Simulation summary

Crystal & Space group & System & Functional & ε(+/−) − Ev [eV] & Ec − ε(+/−) [eV] \\
\hline
CsOH·2H2O & Pca21, orthorhombic & chlorine dopant on an oxygen site (Cl(O)), on the 4a site, fractional coordinates 0.2, 0.19, 0.69 & HSE & 4.73 & 1.70 \\